| Crystal | Symmetry | Case | Method | Remark | Result |
|---|---|---|---|---|---|
| ordered Ga0.8Al0.2As0.4Sb0.6 | Cm | neutral antimony vacancy defect (Vac_Sb) (next to 4 Ga), 30-atom supercell, referenced to the pure elements | r²SCAN+D3(BJ) | doubtful: it includes the strain energy of another functional's geometry | ΔEf 3.44 eV |
| hcp barium(0001) surface | - | 14.2 Å thick film | MS-PBEl | - | near-Fermi-level density of states (DOS, window half-width ≈ 0.2 eV) 1.923 states/eV per atom |
| Hf4SeS | P-6m2 | P substituting for S, 1 in 4 | MS-PBEl | doubtful: it includes the strain energy of another functional's geometry | substitutional energy 0.37 eV |
| TiTa2Te4 | C2/m | (110) surface, 3.5 Å film | PBEsol | - | mean NN distance 2.707 Å; film thickness t from the outermost nuclear positions 2.934 Å; shortest interatomic distance d_min 2.681 Å |
| manganese aluminum (MnAl) | Pm-3m | platinum incorporated on the manganese sublattice (Pt_Mn), 6.25% Pt-doped | r²SCAN+rVV10 | - | near-Fermi-level density of states (DOS, window half-width ≈ 0.4 eV) 0.504 states/eV per atom; spin polarisation near the Fermi level -36.21 %; net spin magnetic moment per cell 48.28 μ_B; largest on-site spin moment 3.417 μ_B |
| C14 Laves phase TiCr2(10-10) surface | - | 8.4 Å thick film | HSE06 | doubtful: it includes the strain energy of another functional's geometry | γ_surf 3.14 J/m² |
| intermetallic SrCuBi | P6_3/mmc | - | PBEsol | - | formation energy from the elements -0.53 eV atom⁻¹ |
| ordered Sn0.5Ge0.5Se2 | Pc | neutral selenium vacancy defect (Vac_Se) (site 3 of 4), 36-atom supercell | DD-r²SCANH | - | computed widest gap in the density of states around EF 2.475 eV; computed electronic gap between occupied and empty levels 2.475 eV |
| UCu2P2 | P-3m1 | (11-20) surface, 5.8 Å film | PBEsol+D3(BJ)-ATM | - | near-Fermi-level density of states (DOS, window half-width ≈ 0.2 eV) 0.993 states/eV per atom; spin polarisation near the Fermi level 96.21 %; largest on-site spin moment 1.996 μ_B |
| GeBi2S4 | R-3m | - | LDA | - | conduction-band effective mass 0.21 m0 |
| calcium platinum nickel germanide Ca2Pt4NiGe3 | P-4m2 | - | r²SCAN+SOC | - | near-Fermi-level density of states (DOS, window half-width ≈ 0.4 eV) 0.607 states/eV per atom |
| orthorhombic SrCuO2(1 0 0) surface | - | 8.9 Å thick film | HISS | doubtful: it includes the strain energy of another functional's geometry | γ_surf 1.07 J/m² |